Computed values

formula; space group; functional; elastic constant (C11) [GPa]; elastic constant (C12) [GPa]; elastic constant (C44) [GPa]
B2 ZrCo; Pm-3m; r2SCAN; 228; 85.4; 65.1